At the DFT-PBEsol level, YIr2Si2 (I4/mmm) (remark: not checked against measurements) shows a λe-ph of 0.317, a λtr along the a axis of 0.348, a λtr,c of 0.311 and a logarithmic average phonon frequency ω_log of 19.9 meV. According to transition-state theory on RPBE//r2SCAN+rVV10, the etch step *ReF5 + *F → ReF6(g) (the Re is an adatom, and takes F from the terrace) on F-covered Re(0001) (1.0 F atoms per nm² on the terrace) (in-plane supercell area: 1.05 nm2) (remark: not checked against measurements; a higher saddle may lie on the way; the products lie above the transition state) has a log10 of the first-order rate constant k (s⁻¹) for crossing the barrier at 25 °C of -6.6, a log10 of the first-order rate constant k (s⁻¹) for crossing the barrier at 250 °C of 1.4 and a log10 of the first-order rate constant k (s⁻¹) for crossing the barrier at 600 °C of 5.6. At the HSE06+rVV10 on r2SCAN+rVV10 geometries level, one Ru atom on free-standing monolayer h-BN with a six-atom hole (one ring) whose 6 rim atoms each carry one H (remark: not checked against measurements; a lower site may be missing; the atom pulls one of the sheet's from its place; a trap on the path costs more to leave; leaving the opening costs more) shows an energy barrier for passing through the monolayer from the landing site of 0.43 eV. At the r2SCAN+rVV10 level, rocksalt-structured ZnO with 4.17% of its cation sites taken by Li and 4.17% by In (stress-free, Zn44Li2In2O48 SQS supercell, one configuration) shows an effective number of nearest neighbors of O of 5.9 and a mean bond length around O of 2.131 angstrom.